Computed values

Within PBE0-D3(BJ), gaseous SnH3(iBu) is found to have a dipole moment of 1.04 D, an orbital energy of the HOMO of -7.80 eV, a calculated HOMO/LUMO gap, ΔE$_{H}$-L of 7.54 eV, a zero point energy of 371.3 kJ/mol, a S° at T = 298 K of 384 J/(mol K) and an ω of the strongest IR band (harmonic) of 1923 cm⁻¹.

Within ωB97X-D3(BJ), gaseous ZrF3 is found to have a dipole moment of 0.03 D.

Within ωB97M-V without VV10//ωB97X-D3(BJ), gaseous WO2(NMe2)2 (name: bis(dimethylamido)dioxotungsten) is found to have a dipole moment of 4.98 D.

Within PBE0-D3(BJ), gaseous SiF3(NHtBu) is found to have a dipole moment of 3.24 D, an orbital energy of the HOMO of -7.69 eV, a calculated HOMO/LUMO gap, ΔE$_{H}$-L of 7.28 eV, a zero point energy of 390.0 kJ/mol, a S° at T = 298 K of 430 J/(mol K) and an ω of the strongest IR band (harmonic) of 974 cm⁻¹.

Within PBE0-D3(BJ), gaseous Al(N(CH3)2)2F is found to have an electric dipole moment of 1.98 D, an E(HOMO) of -6.17 eV, a calculated energy gap between the HOMO and LUMO of 5.72 eV, a zero-point vibration energy of 440.1 kJ/mol and a standard-state entropy at 298 K of 433 J/(mol K).

gaseous AlHBr2 (name: dibromohydridoaluminium) was studied in ωB97M-V without VV10//ωB97X-D3(BJ), where its dipole moment equals 0.93 D.

an isolated pair of neutral Y and Pt atoms (lowest electronic state found, positive if the Pt end is positive) was studied in scalar-relativistic r2SCAN, where its permanent dipole moment (PDM) at R = 1.4 Å equals -0.74 D, its permanent dipole moment (PDM) at R = 1.5 Å equals -0.97 D, its permanent dipole moment (PDM) at R = 1.6 Å equals -1.16 D, its permanent dipole moment (PDM) at R = 1.8 Å equals -1.57 D and its permanent dipole moment (PDM) at R = 2 Å equals -2.17 D.

Within ωB97M-V without VV10//ωB97X-D3(BJ), gaseous Zn(SH)2 (name: bis(sulfanyl)zinc) is found to have a dipole moment of 0.86 D.

Within scalar-relativistic r2SCAN, an isolated neutral F–Cs atom pair (lowest electronic state found, positive if the Cs end is positive) is found to have a permanent dipole moment (PDM) at R = 0.5 Å of 0.13 D, a permanent dipole moment (PDM) at R = 0.6 Å of 3.89 D, a permanent dipole moment (PDM) at R = 0.7 Å of 4.76 D, a permanent dipole moment (PDM) at R = 0.8 Å of 3.40 D, a permanent dipole moment (PDM) at R = 0.9 Å of 1.24 D and a permanent dipole moment (PDM) at R = 1 Å of -0.05 D.

gaseous CH3 was studied in PBE0-D3(BJ), where its dipole moment equals 0.00 D, its orbital energy of the HOMO equals -6.82 eV, its calculated HOMO/LUMO gap, ΔE$_{H}$-L equals 5.20 eV, its zero point energy equals 78.2 kJ/mol, its S° at T = 298 K equals 195 J/(mol K) and its ω of the strongest IR band (harmonic) equals 525 cm⁻¹.

Within ωB97M-V without VV10//ωB97X-D3(BJ), gaseous Mo(CO)6 (name: hexacarbonylmolybdenum) is found to have a dipole moment of 0.00 D.

Within ωB97M-V without VV10//ωB97X-D3(BJ), gaseous Ge(vinyl)2 (name: divinylgermanium) is found to have a dipole moment of 0.79 D.

Within ωB97M-V without VV10//ωB97X-D3(BJ), gaseous RhF(CO)3 (name: tricarbonylfluororhodium) is found to have a dipole moment of 3.10 D.

gaseous NiH(OH)(CO)3 was studied in ωB97X-D3(BJ), where its dipole moment equals 2.52 D.

gaseous Sc(SiMe3)Cl2 was studied in PBE0-D3(BJ), where its dipole moment equals 1.22 D, its orbital energy of the HOMO equals -6.37 eV, its calculated HOMO/LUMO gap, ΔE$_{H}$-L equals 3.63 eV, its zero point energy equals 296.6 kJ/mol, its S° at T = 298 K equals 485 J/(mol K) and its ω of the strongest IR band (harmonic) equals 858 cm⁻¹.

Within scalar-relativistic r2SCAN, an isolated pair of neutral Cu and Mo atoms (lowest electronic state found, positive if the Mo end is positive) is found to have a permanent dipole moment (PDM) at R = 1.3 Å of 3.60 D, a permanent dipole moment (PDM) at R = 1.4 Å of 2.03 D, a permanent dipole moment (PDM) at R = 1.5 Å of 2.00 D, a permanent dipole moment (PDM) at R = 1.6 Å of 1.88 D, a permanent dipole moment (PDM) at R = 1.8 Å of 1.54 D and a permanent dipole moment (PDM) at R = 2 Å of 1.31 D.

an isolated neutral Zr–Au atom pair (lowest electronic state found, positive if the Au end is positive) was studied in scalar-relativistic r2SCAN, where its permanent dipole moment (PDM) at R = 1.4 Å equals -1.62 D, its permanent dipole moment (PDM) at R = 1.5 Å equals -1.96 D, its permanent dipole moment (PDM) at R = 1.6 Å equals -2.25 D, its permanent dipole moment (PDM) at R = 1.8 Å equals -2.04 D, its permanent dipole moment (PDM) at R = 2 Å equals -1.48 D and its permanent dipole moment (PDM) at R = 2.2 Å equals -1.51 D.

an isolated neutral C–In atom pair (lowest electronic state found, positive if the In end is positive) was studied in scalar-relativistic r2SCAN, where its permanent dipole moment (PDM) at R = 1 Å equals 0.25 D, its permanent dipole moment (PDM) at R = 1.1 Å equals 0.84 D, its permanent dipole moment (PDM) at R = 1.2 Å equals 1.35 D, its permanent dipole moment (PDM) at R = 1.3 Å equals 1.80 D, its permanent dipole moment (PDM) at R = 1.4 Å equals 2.18 D and its permanent dipole moment (PDM) at R = 1.5 Å equals 2.48 D.

Within scalar-relativistic r2SCAN, an isolated neutral Cd–Te atom pair (lowest electronic state found, positive if the Te end is positive) is found to have a permanent dipole moment (PDM) at R = 0.35 Å of -2.07 D, a permanent dipole moment (PDM) at R = 0.4 Å of -2.36 D, a permanent dipole moment (PDM) at R = 0.45 Å of -2.68 D, a permanent dipole moment (PDM) at R = 0.5 Å of -0.70 D, a permanent dipole moment (PDM) at R = 0.6 Å of -0.69 D and a permanent dipole moment (PDM) at R = 0.7 Å of 0.55 D.

Within ωB97M-V without VV10//ωB97X-D3(BJ), gaseous CF3CH2OH (name: 2,2,2-trifluoroethanol) is found to have a dipole moment of 1.76 D and an α$_{iso}$ (static, electronic) of 5.15 Å^3.

Within PBE0-D3(BJ), gaseous [AlH2(OH)]2 is found to have a dipole moment of 0.01 D, an orbital energy of the HOMO of -7.84 eV, a calculated HOMO/LUMO gap, ΔE$_{H}$-L of 6.99 eV, a zero point energy of 153.4 kJ/mol, a S° at T = 298 K of 322 J/(mol K) and an ω of the strongest IR band (harmonic) of 759 cm⁻¹.

Within scalar-relativistic r2SCAN, an isolated pair of neutral Si and Ag atoms (lowest electronic state found, positive if the Ag end is positive) is found to have a permanent dipole moment (PDM) at R = 1.1 Å of 0.21 D, a permanent dipole moment (PDM) at R = 1.2 Å of 0.39 D, a permanent dipole moment (PDM) at R = 1.3 Å of 0.60 D, a permanent dipole moment (PDM) at R = 1.4 Å of 0.84 D, a permanent dipole moment (PDM) at R = 1.5 Å of 1.10 D and a permanent dipole moment (PDM) at R = 1.6 Å of 0.58 D.

Within ωB97X-D3(BJ), gaseous In(SiH2F)F2 is found to have a dipole moment of 4.30 D.

an isolated neutral Ir–Tl atom pair (lowest electronic state found, positive if the Tl end is positive) was studied in scalar-relativistic r2SCAN, where its permanent dipole moment (PDM) at R = 0.45 Å equals 0.35 D, its permanent dipole moment (PDM) at R = 0.5 Å equals 1.12 D, its permanent dipole moment (PDM) at R = 0.6 Å equals 1.23 D, its permanent dipole moment (PDM) at R = 0.7 Å equals 1.34 D, its permanent dipole moment (PDM) at R = 0.8 Å equals 1.20 D and its permanent dipole moment (PDM) at R = 0.9 Å equals 0.67 D.

gaseous 4-MeOC6H4NH2 (name: 4-methoxyaniline) was studied in ωB97M-V without VV10//ωB97X-D3(BJ), where its dipole moment equals 1.62 D and its α$_{iso}$ (static, electronic) equals 14.9 Å^3.

an isolated neutral Al–Mo atom pair (lowest electronic state found, positive if the Mo end is positive) was studied in scalar-relativistic r2SCAN, where its permanent dipole moment (PDM) at R = 1.1 Å equals 1.38 D, its permanent dipole moment (PDM) at R = 1.2 Å equals 3.02 D, its permanent dipole moment (PDM) at R = 1.3 Å equals 3.10 D, its permanent dipole moment (PDM) at R = 1.4 Å equals 2.72 D, its permanent dipole moment (PDM) at R = 1.5 Å equals 2.39 D and its permanent dipole moment (PDM) at R = 1.6 Å equals 2.23 D.

Within PBE0-D3(BJ), gaseous AsMe2(NEtMe) is found to have a dipole moment of 0.95 D, an orbital energy of the HOMO of -6.05 eV, a calculated HOMO/LUMO gap, ΔE$_{H}$-L of 5.84 eV, a zero point energy of 484.3 kJ/mol, a S° at T = 298 K of 428 J/(mol K) and an ω of the strongest IR band (harmonic) of 2978 cm⁻¹.

Within rev-vdW-DF2, gaseous Zn2(C6H19N4Si)2(Et)2 (C6H19N4Si has SMILES CN(C)[Si]([NH-])(N(C)C)N(C)C) (from the crystal with space group P21/c, 2 formula units per primitive cell) is found to have a dipole moment of 0.00 D, an average zinc–carbon bond length of 1.977 Å and an average zinc–nitrogen bond length of 2.204 Å.

Within scalar-relativistic r2SCAN, an isolated neutral Ru–Ag atom pair (lowest electronic state found, positive if the Ag end is positive) is found to have a permanent dipole moment (PDM) at R = 2.4 Å of -0.53 D.

Within ωB97X-D3(BJ), gaseous Ru(EtCp)(NH2) is found to have a dipole moment of 0.34 D.

Within ωB97M-V without VV10//ωB97X-D3(BJ), gaseous BMe3 (name: trimethylborane) is found to have a dipole moment of 0.00 D.

gaseous SiH3Br was studied in ωB97X-D3(BJ), where its dipole moment equals 1.37 D.